Formula; Symmetry; Theory; Average Y-site bond length (4 nearest neighbors) [Å]
GaY2BN4; Pm; PBEsol; 2.348
Sc2YAlO6; Cm; PBEsol; 2.176
In2GaYN4 (indium gallium yttrium nitride); Pm; r2SCAN; 2.252
YAl3O6; C2/m; PBE; 2.232
YGa2AlN4 (yttrium gallium aluminum nitride); Pm; PBEsol; 2.189
In3YAl2N6 (indium yttrium aluminum nitride); Cm; PBE; 2.211
ScYAl2N4; Pm; PBE; 2.202
Y2Al3BN6; Cm; PBE; 2.255